compound, case, method, remark, result
non-crystalline In–Ga–Zn oxide with [In]:[Ga]:[Zn] = 2:3:1, "Ga atom (bonded to 4 O; 3.55 Å from the defect) at an O vacancy (charge +2; the missing O was bonded to 1 In and 2 Ga; nearest metals Ga at 1.9 Å, Ga at 2.3 Å, In at 2.5 Å, In at 3.0 Å and Ga at 3.2 Å)", DFT-r2SCAN, such values missed their lab check; a learned potential made the glass, ⁷¹Ga C_Q -18.9 MHz; quadrupole asymmetry parameter η 0.80
amorphous Ga-Zn-O with Ga:Zn = 2:1, "Ga atom (bonded to 4 O at 1.81 to 1.90 Å) (the higher in coupling of 2 such), defect-free, quenched sample 4", LAK on r2SCAN geometries, such values missed their lab check; a learned potential made the glass, ⁷¹Ga C_Q -12.3 MHz
amorphous In-Ga-O with In:Ga = 1:1, "Ga atom (bonded to 4 O; 3.57 Å from the defect) at an O vacancy (charge 0; the missing O was bonded to 1 In and 2 Ga; nearest metals Ga at 1.5 Å, In at 1.6 Å, Ga at 2.6 Å, Ga at 3.3 Å and In at 3.4 Å)", DFT-r2SCAN, such values missed their lab check; a learned potential made the glass, ⁷¹Ga C_Q -20.2 MHz; quadrupole asymmetry parameter η 0.49
amorphous In-Ga oxide (In:Ga = 1:5), "Ga atom (bonded to 4 O; 2.53 Å from the defect) at interstitial H (charge +1; as a hydroxyl; nearest metals Ga at 2.4 Å, Ga at 2.5 Å, Ga at 2.7 Å, Ga at 2.7 Å and In at 3.5 Å)", LAK on r2SCAN geometries, such values missed their lab check; a learned potential made the glass; includes a lasting rearrangement of the glass, ⁷¹Ga C_Q -27.5 MHz
non-crystalline In–Ga–Zn oxide with [In]:[Ga]:[Zn] = 1:3:6, "Ga atom (with a share of the trapped electrons; neighbours O at 1.94, 1.94 and 2.08 Å; nearest metal Ga at 2.37 Å; 0.96 Å from the defect) at an O vacancy (charge 0; the missing O was bonded to 2 Ga and 1 Zn; nearest metals Ga at 1.0 Å, Ga at 2.0 Å, Zn at 2.4 Å, Zn at 3.1 Å and Zn at 3.6 Å)", LAK on r2SCAN geometries, such values missed their lab check; a learned potential made the glass, ⁷¹Ga C_Q 27.7 MHz; quadrupole asymmetry parameter η 0.73
non-crystalline In–Ga–Zn oxide with [In]:[Ga]:[Zn] = 1:2:1, "Ga atom (bonded to 5 O; 2.51 Å from the defect) at interstitial H (charge +1; as a hydroxyl; nearest metals Zn at 2.4 Å, Ga at 2.5 Å, In at 2.7 Å, Zn at 2.8 Å and Zn at 2.9 Å)", HSE06 on r2SCAN geometries, such values missed their lab check; a learned potential made the glass, ⁷¹Ga C_Q -13.6 MHz
non-crystalline In–Ga–Zn oxide with [In]:[Ga]:[Zn] = 2:1:2, "Ga atom (bonded to 4 O; 2.69 Å from the defect) at an O vacancy holding one H (charge -1; as H on metal; the missing O was bonded to 1 In, 1 Ga and 1 Zn; nearest metals Ga at 1.5 Å, Zn at 1.9 Å, In at 2.0 Å, Zn at 3.4 Å and Zn at 3.7 Å)", DFT-r2SCAN, "such values missed their lab check; a learned potential made the glass; it may ionize in a larger cell; metals trap two of the electrons, and in HSE06 such forms are almost never as stable as charge +1", ⁷¹Ga C_Q 11.0 MHz; quadrupole asymmetry parameter η 0.64
amorphous In-Ga-Zn oxide (In:Ga:Zn = 1:1:2), "Ga atom (bonded to 4 O; 3.98 Å from the defect) at interstitial H (charge +1; as a hydroxyl; nearest metals In at 2.7 Å, In at 2.8 Å, Zn at 2.9 Å, Zn at 2.9 Å and Ga at 3.1 Å)", LAK on r2SCAN geometries, such values missed their lab check; a learned potential made the glass, ⁷¹Ga C_Q -12.3 MHz
amorphous Ga2O3, "Ga atom (bonded to 5 O; to 4 O without the defect; 3.11 Å from the defect) at an O vacancy (charge +2; the missing O was bonded to 4 Ga; nearest metals Ga at 2.0 Å, Ga at 2.1 Å, Ga at 2.5 Å, Ga at 2.7 Å and Ga at 3.1 Å)", DFT-r2SCAN, such values missed their lab check; a learned potential made the glass, ⁷¹Ga C_Q 12.7 MHz; quadrupole asymmetry parameter η 0.71
amorphous In-Ga-O with In:Ga = 2:1, "Ga atom (neighbours O at 1.86, 1.88, 1.91, 1.96 and 2.04 Å; nearest metal In at 2.99 Å; 1.99 Å from the defect) at an O vacancy (charge +2; the missing O was bonded to 2 In and 1 Ga; nearest metals Ga at 2.0 Å, In at 2.0 Å, In at 2.5 Å, In at 3.4 Å and In at 3.4 Å)", LAK on r2SCAN geometries, such values missed their lab check; a learned potential made the glass, ⁷¹Ga C_Q -16.4 MHz; quadrupole asymmetry parameter η 0.54
non-crystalline In–Ga–Zn oxide with [In]:[Ga]:[Zn] = 1:3:2, "Ga atom (bonded to 4 O; 2.50 Å from the defect) at interstitial H (charge -1; as H on metal; nearest metals Ga at 1.8 Å, In at 2.1 Å, Ga at 2.5 Å, Zn at 2.6 Å and Ga at 2.6 Å)", DFT-r2SCAN, "such values missed their lab check; a learned potential made the glass; usually not the lowest form at this charge; the sign means little, as η is near 1", ⁷¹Ga C_Q -14.3 MHz; quadrupole asymmetry parameter η 0.95
amorphous In-Ga-Zn oxide (In:Ga:Zn = 1:4:1), "Ga atom (bonded to 4 O; 3.30 Å from the defect) at interstitial H (charge -1; as a hydroxyl; nearest metals Ga at 2.4 Å, In at 2.4 Å, Ga at 2.5 Å, Zn at 2.6 Å and Ga at 2.7 Å)", LAK on r2SCAN geometries, "such values missed their lab check; a learned potential made the glass; metals trap two of the electrons, and in HSE06 such forms are almost never as stable as charge +1; the sign means little, as η is near 1", ⁷¹Ga C_Q -14.0 MHz